Simulation summary

Formula  Case  Theory  Remark  Infrared intensity (per cell, field normal to the surface) [km/mol]
clean Mo(110)  band of the Al-C stretch of CH3 bonded to Al (mixed with the rock of CH3 bonded to Al; one mode per cell) at the reacting site after the step AlMe2(OiPr) → AlMe(OiPr)* + Me*, simulation cell of 1.1 nm²  DFT (PBEsol)  not checked against measurements; the product may have lower forms  5.8
pristine β-Si3N4(0001)  band of the C-C stretch of CH3 bonded to C (mixed with the N-C stretch of CH3 bonded to N; the 2nd highest in wavenumber of 3 such; 2 modes per cell) at the reacting site after the step Hf(NEtMe)4 → Hf(NEtMe)3* + NEtMe*, simulation cell of 1.5 nm²  DFT (PBEsol)  not checked against measurements; the product may have lower forms  7.0
aminated monoclinic HfO2(001) with 3.8 bridging NH2 and 3.8 bridging OH per nm²  band of the bend of OH bonded to two Hf (the highest in wavenumber of 3 such; one mode per cell) at the reacting site after the step N-H* + MoO2Cl2 → N-MoO2Cl* + HCl, simulation cell of 1.1 nm²  rev-vdW-DF2  not checked against measurements; the product may have lower forms  0.3
SiO2(101) (α-cristobalite, 4.9 single silanols/nm²)  band of the O-H stretch of OH bonded to Si (mixed with the O-H stretch of weakly hydrogen-bonded OH bonded to Si; the lower in wavenumber of 2 such; one mode per cell) at the reacting site before the step La-O-H* + HfCl4 → La-O-HfCl3* + HCl (earlier: LaCp3 binds at O-H and loses Cp as CpH, then H2O replaces the grafted group's Cp with OH, releasing CpH (twice)), simulation cell of 1.6 nm²  rev-vdW-DF2  not checked against measurements; other bonds also changed, which the equation doesn't show  2.8
hydrogen-terminated silicon (100)-(2×1) with one hydrogen atom at each end of every dimer  band of the antisymmetric Hf-N stretch of N bonded to two C and Hf (mixed with the rock of CH3 bonded to C; skeletal bend at N bonded to two C and Hf; one mode per cell) at the reacting site after the step Si-H* + Hf(NEt2)4 → Si-Hf(NEt2)3* + HNEt2, simulation cell of 1.2 nm²  rev-vdW-DF2  not checked against measurements; the product may have lower forms  0.9
clean Ir(111)  band of the Ir-F stretch of F bonded to Ir (one mode per cell) at the reacting site before the step F* + H* → HF (earlier: HF dissociates at a bond to H), simulation cell of 1.0 nm²  rev-vdW-DF2  not checked against measurements  18
hydroxylated α-Al2O3(0001), with 15.3 bridging OH per nm²  band of the C-C stretch of CH3 bonded to C (mixed with the bend of OH bonded to two Al; twist of CH2 bonded to C and Ru; the higher in wavenumber of 2 such; one mode per cell) at the reacting site after the step Ru(dmbd)(CO)3 → Ru(dmbd)(CO)2* + CO (dmbd = 2,3-dimethylbutadiene), 1.4 nm² cell  DFT (PBEsol)  not checked against measurements; the product may have lower forms  0.1
amorphous InGaZnO4 with 6.9 OH/nm²  band of the Ga-O stretch of OH bonded to Ga (one mode per cell) at the reacting site before the step O-H* + O-SiH2(NHtBu)* → (O)2SiH2* + tBuNH2 (earlier: SiH2(NHtBu)2 binds at O-H and loses NHtBu as tBuNH2), simulation cell of 1.2 nm²  rev-vdW-DF2  not checked against measurements; one small patch, and a learned potential made the glass  7.6
clean Au(111)  band of the umbrella of CH3 bonded to Si (3 modes per cell) at the reacting site after the step SiMe3(NMe2) → SiMe3* + NMe2*, simulation cell of 1.2 nm²  rev-vdW-DF2  not checked against measurements; the real surface's full reconstruction is left out; the product may have lower forms  0.8
clean Ru(0001)  band of the symmetric Ru-Si stretch of Si bonded to three Ru (one mode per cell) at the reacting site after the step SiH2* → SiH* + H* (earlier: SiH4 dissociates at its bond to H, then the fragment gives H to the face), simulation cell of 1.0 nm²  DFT (PBEsol)  not checked against measurements; one H had left the Si atom beforehand, which the equation doesn't show; the product may have lower forms  0.2